ordered Mg₀.₄Cd₀.₆Se₀.₂Te₀.₈ (R3m, no. 160) was studied in DFT-PBEsol, where its bulk modulus equals 41 GPa.